| Compound | Case | Functional | Remark | Result |
|---|---|---|---|---|
| Ti substituting for one Ni atom at a depth of 0.1 Å in Ni/Si-terminated NiSi(010) | unit cell with b < a < c, Ti leaves the site during geometry optimization | RPBE on rescaled rev-vdW-DF2 geometries | the same calculation in rev-vdW-DF2 missed its lab check on pure metals | substitution energy (Ti taken from solid Ti, Ni returned to ferromagnetic solid Ni) 0.20 eV; segregation energy (from the like site 5.0 Å deep, negative if this site is favored) -1.10 eV |
| Ga in place of one Si atom 2.7 Å below the Si-terminated hexagonal MoSi2(10-11) surface | - | RPBE on rescaled rev-vdW-DF2 geometries | the same calculation in rev-vdW-DF2 missed its lab check on pure metals | substitution energy (Ga taken from gaseous GaH3 minus 3/2 H2, Si returned to solid Si) -0.58 eV; segregation energy (from the like site 4.5 Å deep, negative if this site is favored) 0.00 eV |